WC run on orthorhombic W2CuPd3 (space group Pmm2, orthorhombic), in the W2PtPd3 lattice finished: density of states N(E) averaged over approximately EF ± 0.2 eV = 0.588 states/eV per atom
optB88-vdW run on monoclinic Ag3Zn2 (space group C2/m, monoclinic) finished: density of states N(E) averaged over approximately EF ± 0.4 eV = 0.251 states/eV per atom
GW (G0W0@HSE06) run on chalcopyrite AgAlSe2 (space group I-42d, tetragonal) finished: calculated Eg = 2.7 eV [experiment: band gap 2.55 eV (chalcopyrite)]
HSE06 run on rhombohedral ZnZr2N (space group R3m, rhombohedral), in the MgZr2N lattice finished: calculated Eg = 0.0 eV
r²SCAN+rVV10 run on tetragonal Zr4CoAg (space group P4/mmm, tetragonal) finished: net spin moment = 0.2 Bohr magnetons per atom
r²SCAN+rVV10 run on MnCo5Ni2 (space group I4/mmm) finished: density of states N(E) averaged over approximately EF ± 0.2 eV = 0.565 states/eV per atom, spin polarization near the Fermi level = -51.55 %, maximum site-projected spin moment = 3.439 μ_B
PBEsol run on BaCd2Pb3S6 (space group C2/m) finished: harmonic mean of the directional hole effective masses = 0.478 m_e, Voigt–Reuss–Hill shear modulus = 21.83 GPa, E_Hill = 58.28 GPa, Poisson's ratio (Voigt–Reuss–Hill average) = 0.335, longitudinal wave velocity of the polycrystalline aggregate = 3.645 km/s
SOGGA run on orthorhombic Ti3WCN (space group Imm2, orthorhombic) finished: density of states N(E) averaged over approximately EF ± 0.2 eV = 0.437 states/eV per atom
PBEsol run on monoclinic Y10PN (space group P2/m, monoclinic), +1% biaxial strain parallel to (001) (remark: without LO-TO splitting) finished: highest optical phonon frequency at Γ = 388 1/cm
MN15-L run on tetragonal Ti2FeIr2PdAl2 (space group P-4m2, tetragonal), -1% biaxial strain parallel to (001) finished: net spin moment = 0.1 Bohr magnetons per atom
PBEsol run on rhombohedral Ge7SSe5Te (space group R3m, rhombohedral) (remark: without LO-TO splitting) finished: highest optical phonon frequency at Γ = 236 1/cm
WC run on Y3AlO (space group Pm-3m) finished: density of states N(E) averaged over approximately EF ± 0.2 eV = 0.554 states/eV per atom, Voigt–Reuss–Hill shear modulus = 53.11 GPa, E_Hill = 132.7 GPa, elastic constant C11 = 161.6 GPa, elastic constant C12 = 51.65 GPa, elastic constant C44 = 51.90 GPa
r2SCAN run on Sr4Mg2Sb3As (space group Cm) finished: atomic volume = 33 Å³ per atom
PBEsol run on hexagonal RhSn (space group P6_3/mmc, hexagonal) finished: elastic constant C13 = 117.7 GPa, elastic constant C33 = 256.0 GPa, elastic constant C44 = 101.5 GPa, Poisson's ratio (Voigt–Reuss–Hill average) = 0.363
PBEsol run on CoGe2 (space group Cmce), -0.75% biaxial strain in the (001) plane finished: density of states N(E) averaged over approximately EF ± 0.4 eV = 0.432 states/eV per atom, strain-induced change in total energy = 1.425 meV/atom, direction-averaged in-plane stress σip (positive for tension) = -2.202 GPa
LDA run on orthorhombic Hf4Nb4ZnIn (space group Cmmm, orthorhombic) finished: atomic volume = 18 Å³ per atom